DFT results

With r2SCAN+rVV10//rev-vdW-DF2, we obtain for the CH3NC(CH3)O* + O* → CH3C(O)NCH2* + OH* step on the (0001) surface of Co (remark: not checked against measurements) an energy of reaction with all species adsorbed separately of 0.33 eV.
With r²SCAN, we obtain for a germanium–hydrogen defect pair (Ge_Si–H_i) in beta-Si3N4 (net magnetization 1 μB (q = -2), 0 μB (q = -3), metastable geometry for q = -2) (remark: it has rearranged away from the named sites; one charge is never the lowest (negative U); the pair isn't bound at some charges; this method missed its lab check) a transition level ε(−2/−3) measured from the VBM of 3.93 eV and a transition level ε(−2/−3) measured down from the CBM of 1.06 eV.
With PBE0-D3(BJ) on r2SCAN+rVV10 geometries, we obtain for the reaction Si-O + HCl → Si-Cl + H-O of one molecule with one Si-O bond in borophosphosilicate glass with a 3:2:14 molar ratio of boron to phosphorus to silicon (model composition Si28B6P4O75) (single 1.62 Å bond picked for low TS energy, attacked Si 4-fold coordinated by O, leaving O 2-fold coordinated by Si, bond angle at that O 137°) (remark: the glass is a bond-switching model; a higher saddle may lie on the way) a calculated Γ-point band gap of the cell at the transition state of 7.73 eV.
Calculations on the reaction Zr(CH3O)(MeCp)2(CH3)(g) + 2/3 Si3H8(g) → ZrSi2(s) + MeCpH(g) + cyclo[C(CH2)CHCHCHCH](g) + 1/2 C2H4(g) + HCHO(g) + 11/3 H2(g) (MeCpH: 1-methylcyclopentadiene) with rev-vdW-DF2 (remark: this method missed its lab check, putting depositions too far uphill) yield a reaction energy without zero-point or thermal corrections of 4.10 eV, a Gibbs reaction energy at 200 °C, all gases at 1 bar each of 0.29 eV, a Gibbs reaction energy at 300 °C, all gases at 1 bar each of -0.40 eV and a Gibbs reaction energy at 400 °C, all gases at 1 bar each of -1.08 eV.
With r2SCAN + T-matrix and Boltzmann transport, we obtain for a zinc interstitial (Zn_i) in AlSb (neutral point defects, number density 1·10²⁰ cm⁻³) (remark: this method missed its lab check) a lattice thermal conductivity κL at 300 K with the defect modeled as a massless force-constant perturbation of 28.6 W/m-K.
Calculations on Mg on Si's site next to interstitial Na in alpha-quartz SiO2 in P3221 (charge -1, atom: O with 1 Si at 1.56 Å, 1 Mg at 1.93 Å and 1 Na at 2.14 Å, 1.9 Å from the defect) with r²SCAN yield a ground-state q_Bader(O) of -1.61 e and a Bader charge difference Δq of O (defective minus pristine crystal) of 0.02 e.
Calculations on O diffusion in tetragonal WSi2 from the subsurface toward the Si-terminated (112) facet (adsorbed oxygen at 4.8 atoms per nm² (4 per cell), only the most loosely bound atom below the surface, moving from its most favorable site between 2.15 and 4.3 Å deep to the most favorable one at most 2.15 Å deep) with r2SCAN+rVV10 + harmonic transition-state theory on rescaled rev-vdW-DF2 geometries and vibrations (remark: not checked against measurements; a lower route may have been missed) yield a log₁₀[k(200 °C)/s⁻¹] of 5.1, a log₁₀[k(300 °C)/s⁻¹] of 6.5 and a log₁₀[k(400 °C)/s⁻¹] of 7.5.
Calculations on Mn dissolved in TaN in P-6m2 (chemical potentials bounded by the elemental phases or spontaneous vacancy formation, competing compounds not considered) with RPBE on r2SCAN geometries (remark: not checked against measurements) yield an activation energy for interstitial diffusion at equilibrium under Ta-rich conditions, referenced to the most stable site of 8.77 eV and an activation energy for interstitial diffusion at equilibrium under N-rich conditions, referenced to the most stable site of 10.66 eV.
Calculations on the surface reaction Al(N(CH3)2)3* -> Al(N(CH3)2)2* + N(CH3)2* on NiAl(110) terminated by both Al and Ni, precovered with 6.1 Cl per nm² (periodic surface cell of 1.64 square nanometres) with harmonic transition-state theory on optB88-vdW//rev-vdW-DF2 (remark: the same calculation in rev-vdW-DF2 missed its lab check on clean surfaces' barriers; the layer rearranges into a higher form than its reference, and a lower one may exist; the search may have missed a lower arrangement of the layer; may be too fast, as any rise to the separated fragments isn't counted) yield a log10 k_fwd (s⁻¹) at 200 °C of 5.2, a log10 k_fwd (s⁻¹) at 300 °C of 6.8, a log10 k_fwd (s⁻¹) at 400 °C of 7.9 and a log10(reaction probability per collision from the gas) at 300 °C, site blocking by the layer ignored of 0.0.
Calculations on Ti-site Sb in amorphous TiSi (mean of the per-site values) with RPBE on r2SCAN geometries (remark: not checked against measurements; a learned potential made the glass) yield a formation energy of the substitutional atom, bulk Sb and Ti references of 2.06 eV.
Calculations on a strontium–strontium defect pair (Sr_Hf–Sr_Hf) in o-HfO2 in Pca2_1 (charge 0, spin 1, about C1 symmetry, nucleus: O with 1 O at 2.07 Å, 2 Hf at 2.10 to 2.11 Å and 1 Sr at 2.32 Å, with the most spin) with DD-PBE0 on HSE06 geometries (remark: the electron may be partly the host's own) yield a ¹⁷O isotropic hyperfine coupling constant of -27.5 MHz, a ¹⁷O anisotropic hfi parameter (A∥ − a)/2 of -48.6 MHz, a ¹⁷O NQCC of -9.91 MHz and a Voronoi atomic spin population ρ of 0.604 electrons.
Calculations on an In atom (bonded to 5 O; to 6 O without the defect; 3.05 Å from the defect) at interstitial H (charge +1; as a hydroxyl; nearest metals Ga at 2.4 Å, Ga at 2.5 Å, In at 3.0 Å, Ga at 3.2 Å and Ga at 3.3 Å) in amorphous In-Ga oxide (In:Ga = 1:2) with r²SCAN (remark: not checked against measurements; a learned potential made the glass; includes a lasting rearrangement of the glass; without the cell's charged background, about 0.2 eV higher per unit of positive charge; with the core hole its sign may differ) yield an In 1s binding energy shift in the initial-state approximation, relative to the In mean in the pristine film of -0.16 eV and a defect-induced initial-state shift in the In 1s binding energy of the same atom of 0.02 eV.
Calculations on an O atom (bonded to 1 In and 3 Zn; 2.84 Å from the defect) at interstitial H (charge -1; as a hydroxyl; nearest metals Zn at 2.3 Å, Zn at 2.3 Å, Zn at 2.6 Å, In at 2.6 Å and In at 2.6 Å) in amorphous In-Zn oxide (In:Zn = 1:5) with HSE06 on r2SCAN geometries (remark: such values missed their lab check; a learned potential made the glass; metals trap two of the electrons, and in HSE06 such forms are almost never as stable as charge +1) yield a C_Q(¹⁷O) of -2.96 MHz.
With HSE06, we obtain for Ga on Al's site next to interstitial H in alpha-Al2O3 in R-3c (charge 0, spin 1/2, about C3 symmetry, nucleus: O with 4 Al at 1.87 to 1.99 Å and 1 H at 2.02 Å, 2.02 Å from the atom with the most spin, mean of 3 alike) (remark: this charge is never the stable one) a ¹⁷O isotropic hyperfine coupling constant of -36.4 MHz, a ¹⁷O anisotropic hfi parameter (A∥ − a)/2 of -9.25 MHz, a ¹⁷O NQCC of 2.20 MHz, a nuclear quadrupole coupling asymmetry η of 0.50, a Voronoi atomic spin population ρ of 0.050 electrons and a PAW-sphere s spin population of the atom of 0.004 electrons.
With optB88-vdW//rev-vdW-DF2, we obtain for SiH3Cl(ads) → SiH3(ads) + Cl(ads) on Si-terminated NbSi2(10-12), CH3O-precovered at 7.8 nm⁻² (periodic surface cell of 1.53 square nanometres) (remark: not checked against measurements; the surface itself rearranges; an adsorbed state may be short-lived; it may split as it lands; the layer rearranges into a higher form than its reference, and a lower one may exist) an energy of reaction with all species adsorbed separately of 0.55 eV.
With r2SCAN ΔSCF on r2SCAN+rVV10 geometries, we obtain for a surface Zr atom (bonded to 8 O; 1.9 Å below the adsorbate-free surface's top heavy atom) beside intact adsorbed BF3 on hydroxylated monoclinic ZrO2(-111) surface (4.5 bridging OH/nm²) (at a coverage of 0.75/nm²) (remark: its lab check passed, but had no case like this; its calibration, in a metal, may not carry over; a bond of the surface opens; less sure for a transition metal in a compound) a Zr 3d5/2 binding energy (referenced to the vacuum level of the adsorbate-free surface, calibrated to one measured line) of 186.36 eV.
With rev-vdW-DF2, we obtain for gaseous InC12ClH36N2Si4, the monomer of In2(hmds)4Cl2 (from the crystal with space group P-1, 2 formula units per primitive cell) a permanent dipole moment of 2.74 D.
Calculations on interstitial O in HfZrO4 in Pc (net spin 1 μB at charge -1 and 0 μB at charge -2) with HSE06 (remark: one charge is never the lowest (negative U)) yield a ΔQ (-1/-2) of 3.40 amu^½ Å and a peak atomic displacement for the -1/-2 charge-state pair of 0.31 Å.
With r2SCAN+rVV10, we obtain for perovskite BaTiO3 with 1 Ba replaced by La and 1 O by N in a supercell of 8 formula units (stress-free Cm structure, most stable atomic arrangement found) (remark: not checked against measurements) an effective coordination number of La of 11.2, a greatest distance of any La atom from its ideal site of 0.19 Å, a mean titanium–ligand distance of 1.961 Å, a shortest Ti–ligand distance of 1.813 Å, an effective coordination number of Ti of 5.4 and a greatest distance of any Ti atom from its ideal site of 0.22 Å.
With transition-state theory on HSE06//r2SCAN+rVV10 with r2SCAN+rVV10's prefactor, we obtain for a single Ga adatom on uncoated GaAs(110) (remark: the same calculation in r2SCAN+rVV10 missed its lab check on barriers) a hop frequency per pathway in the easiest direction at 25 °C of 5.6e+09 s⁻¹, a hop frequency per pathway in the easiest direction at 100 °C of 1.8e+10 s⁻¹ and a hop frequency per pathway in the easiest direction at 250 °C of 6.5e+10 s⁻¹.
Calculations on Ca-doped Sr5Ti4O13 (Ruddlesden-Popper phase, 1 Sr replaced per 2 formula units) (zero stress, P1, axes of the ideal RP cell with a ≤ b) with LDA (remark: not checked against measurements; includes local shifts around the defects) yield a mean Ti polar displacement along the a axis of 0.002 Å, a mean Ti polar displacement along the b axis of 0.013 Å and a mean Ti polar displacement ⟨uc⟩ of 0.001 Å.
Calculations on the reaction RhCl3* → RhCl2* + Cl* on Si-terminated MnP-type RhSi(011) (axes b < a < c) precovered with 7.6 Cl per nm² (periodic surface cell of 1.58 square nanometres) with harmonic transition-state theory on rev-vdW-DF2 (remark: this method missed its lab check on clean surfaces' barriers; the layer rearranges into a higher form than its reference, and a lower one may exist; any barrier to entering the layer is left out; may be too fast, as any rise to the separated fragments isn't counted) yield a log10(reaction probability per collision from the gas) at 300 °C, site blocking by the layer ignored of 0.0.
With HISS, we obtain for an O vacancy near the interface of a ZrO2 and SiO2 bilayer on Si(001), ZrO2 outermost (2.7 Å inside a-SiO2, from interface 3, the second interface of SiO2 with ZrO2, site with 1 Si + 1 Zr neighbours) (remark: one site in one model; the same calculation in HSE06 missed its lab check) an ε(+1/0) − E_VBM, Si of 0.66 eV.
With r2SCAN+rVV10, we obtain for rock-salt BaO with 1 Mg for Ba in 16 formula units (stress-free) (remark: not checked against measurements) an energy difference from 0.937 B1 BaO + 0.063 B1 MgO of 107.3 meV per formula unit.
With LAK on r2SCAN geometries, we obtain for a Ga atom (bonded to 4 O and 1 H; to 5 O without the defect; 1.99 Å from the defect) at an O vacancy holding two H (charge +2; as one H on metal and a hydroxyl; the missing O was bonded to 3 Ga; nearest metals Ga at 1.8 Å, Ga at 2.0 Å, Ga at 2.2 Å, Ga at 3.1 Å and Zn at 3.6 Å) in amorphous Ga-Zn oxide (Ga:Zn = 5:1) (remark: such values missed their lab check; a learned potential made the glass) a ⁷¹Ga quadrupolar coupling constant C_Q of -18.5 MHz.
With DD-RSH-CAM, we obtain for Li on Si's site in Si2CN4 in Aea2 (remark: a further charge may be stable) a maximum stable charge state of 3 e and a lower end of the stable charge-state range of -3 e.
With r2SCAN on HSE06 geometries, we obtain for In on Ga's site next to Zn on Ga's site in wurtzite GaN in P63mc (charge 0, spin 1/2, about Cs symmetry, nucleus: Ga with 4 N at 1.91 to 1.95 Å, 3.8 Å from the atom with the most spin, mean of 2 alike) (remark: the isotropic part lacks core polarization; in a test radical the isotropic part was over 25% off the all-electron value) an A_iso(⁶⁹Ga) of -31.9 MHz and a Ga-69 dipolar hyperfine constant A_dip (A∥ = A_iso + 2A_dip) of -0.87 MHz.
Calculations on an Al atom (bonded to 5 O at 1.80 to 1.98 Å; 2.0 Å from the defect's centre; at the interface) at an O vacancy (charge +2; 0.1 Å into the amorphous Al2O3 from the interface) in a stack of amorphous InGaZn4O7 with an amorphous Al2O3 overlayer with r2SCAN ΔSCF on HSE06 geometries (remark: atoms' shifts narrowly missed their lab check; one small model of the interface; includes a wider rearrangement of the stack; the frozen core made Al's shifts 12% off in test molecules) yield a ΔEB(Al 2p) referenced to the average line position inside the a-Al2O3 layer without the defect of 0.97 eV.
Calculations on diffusion of interstitial vanadium in WC in P-6m2 with RPBE on r2SCAN geometries (remark: not checked against measurements) yield an in-plane migration barrier, (001) plane of 2.20 eV, an Em (3D) of 3.11 eV and a highest saddle-point energy along the V diffusion path relative to bulk V of 10.42 eV.
Calculations on Ni on In's site in zinc-blende InP in F-43m (net spin 3 μB at charge 0 and 2 μB at charge -1) with HSE06 (remark: such energies were too low in their lab check) yield a classical (Franck-Condon) emission energy for radiative electron capture at charge 0 of 0.98 eV, a vertical excitation energy from the defect level to the CBM, initial charge state -1 of 1.33 eV and a vertical optical transition energy for hole ionization at q = 0 of 0.37 eV.
Calculations on an ordered monolayer of the amine C4H11N (R-NH2 → RNH2*, R = butyl) on bare W2N(001) crystallizing in the tetragonal β-Mo2N type (packing density 5.46 molecules/nm², 1 per supercell) with rev-vdW-DF2 (remark: this kind of calculation missed its lab check) yield a molecular layer thickness, taken as the vertical distance from the uncoated surface's top atom to the layer's top atom, H not counted of 6.8 Å.
Calculations on a vanadium interstitial in zinc-blende SiGe (an ordered alloy, charge +2, spin 3/2, about Td symmetry, nucleus: Si with 4 Ge at 2.40 Å, 6.07 Å from the atom with the most spin, mean of 12 alike) with DD-PBE0 on HSE06 geometries (remark: the isotropic part lacks core polarization) yield an A_iso(²⁹Si) of -1.18 MHz and a ²⁹Si anisotropic HFCC A_aniso (A∥ = A_iso + 2A_aniso) of -0.23 MHz.